First-principles data

Q: What does r2SCAN+rVV10 give for a neutral Se vacancy (site 2 of 2) in Ba4SSe3 in R-3m (32-atom cell, from the pure elements)?
A: The formation energy E_f is 5.08 eV.

Task: estimate the LDA result for a neutral Pt-on-Se antisite (site 2 of 2) in Pt3SSe4Te in P3, trigonal (27-atom cell, from the pure elements) (remark: doubtful: it includes the strain energy of another functional's geometry).
Answer: formation energy E_f 1.41 eV